DFT results

compound, theory, remark, energy relative to the free atom (at the transition state for passing through) [eV]
system of one B atom and a single unsupported 1H-MoS2 sheet without defects, RPBE-D3(0) on r2SCAN+rVV10 geometries, "r2SCAN+rVV10 missed the one such barrier measured; the top may be in a higher spin state; the top is a crossing of two spin states, not a saddle; partly strain, at r2SCAN+rVV10's lattice constant", -1.91